| formula | case | method | remark | E_B(W 4f7/2) (E_F = 0, calibrated to one experimental line) [eV] | W 4f7/2 binding energy shift relative to the substrate peak [eV] |
|---|---|---|---|---|---|
| uncovered (110) face of tungsten | surface W atom (bonded to 10 W, and to Si and Cl of the adsorbate; 0.1 Å above the adsorbate-free surface's top heavy atom) beside reacted SiCl2 (split into ClSi (on W) and Cl (on W)), 0.88 nm⁻² coverage | PBEsol ΔSCF on r2SCAN+rVV10 geometries | its lab check passed, but had no case like this; other products may be lower | 31.22 | -0.17 |